crystal	case	method	remark	isotropic ¹¹⁵In HFCC [MHz]	smallest-magnitude eigenvalue of the In-115 hyperfine matrix [MHz]	principal value of A(¹¹⁵In) with the second-largest magnitude [MHz]	principal ¹¹⁵In hyperfine coupling constant of greatest magnitude [MHz]
InGaZnO4 (amorphous, quench rate = 270 K/ps)	In atom (neighbours O at 2.04, 2.07, 2.10, 2.19 and 2.45 Å; nearest metal Zn at 2.87 Å; 6.17 Å from the defect) at an O vacancy holding one H (charge 0; as H on metal; the missing O was bonded to 2 In and 1 Zn; nearest metals In at 2.0 Å, Zn at 2.1 Å, In at 2.6 Å, Ga at 3.2 Å and Ga at 3.3 Å)	LAK on r²SCAN geometries	not checked against measurements; a learned potential made the glass; it may ionize in a larger cell; the isotropic part lacks core polarization; this form is never the stable one in HSE06	177	174	174	183